HSE06 ΔSCF on r²SCAN+rVV10 geometries predicts that a C atom (in C8H21HfN2; bonded to 3 H and C; one of 4 alike) of the adsorbed product of the step O-Hf(NEt2)3* → O-HfH(NEt2)2* + EtN=CHMe (earlier: Hf(NEt2)4 binds at O-H and loses NEt2 as HNEt2) on (101) face of alpha-cristobalite SiO2 carrying 4.9 hydroxyls per square nanometre as single silanols (surface coverage 0.61 nm⁻²) (remark: not checked against measurements; the product may have lower forms) has a core-level C 1s binding-energy shift (relative to C bonded to 3 H and C in gaseous Hf(NEt2)4) of 0.03 eV.